First-principles data

atomic F on CO-precovered Ru(0001) (3.9 CO/nm²), 1.02 nm² surface supercell by rev-vdW-DF2 → net Bader charge on the adsorbate -0.63 e, work function change on adsorption 0.09 eV, highest harmonic wavenumber of the adsorbate 355 cm-1
N2 adsorbed on B-precovered Mo(110) with 23.2 B atoms per nm², 1.12 nm² surface supercell by rev-vdW-DF2 → net Bader charge on the adsorbate -2.71 e, work function change on adsorption -0.21 eV, highest harmonic wavenumber of the adsorbate 1007 cm-1
BMe3 adsorbed on bare Rh(111), coverage 1.01 per nm², intact by r2SCAN+rVV10 → net Bader charge on the adsorbate -0.11 e, work function change on adsorption -0.87 eV
CO2 adsorbed on α-cristobalite SiO2(101) with 4.9 single silanols per nm², coverage 0.61 per nm², intact by r2SCAN+rVV10 → net Bader charge on the adsorbate 0.00 e, vacuum level shift on adsorption -0.17 eV
atomic Ir adsorbed on Ir(211) precovered with 7.3 CO per nm², 1.09 nm² surface supercell by rev-vdW-DF2 (remark: the layer has a lower arrangement that the search missed) → net Bader charge on the adsorbate -0.01 e, work function change on adsorption -0.10 eV, highest harmonic wavenumber of the adsorbate 152 cm-1
pyrrole adsorbed on Si(100)-(2×1), with one H on each dimer atom, coverage 0.85 × 10¹⁴ cm⁻², molecular state by r2SCAN+rVV10 → net Bader charge on the adsorbate 0.02 e, vacuum level shift on adsorption 0.04 eV
SiClCH3 adsorbed on Si-terminated Mo5Si3(110) by rev-vdW-DF2 → net Bader charge on the adsorbate -0.14 e, work function change on adsorption (one adsorbate per 1.01 nm²) 0.11 eV, highest harmonic wavenumber of the adsorbate 3013 cm-1
CH3NCH2 on Si-precovered (8.8 nm⁻²), Si-terminated C54-TiSi2(111), 1.36 nm² surface supercell by rev-vdW-DF2 → net Bader charge on the adsorbate -1.35 e, work function change on adsorption -0.63 eV, highest harmonic wavenumber of the adsorbate 3031 cm-1
atomic Si adsorbed on Si-terminated tetragonal MoSi2(112) by rev-vdW-DF2 → net Bader charge on the adsorbate 0.01 e, work function change on adsorption (one adsorbate per 1.24 nm²) 0.06 eV, highest harmonic wavenumber of the adsorbate 241 cm-1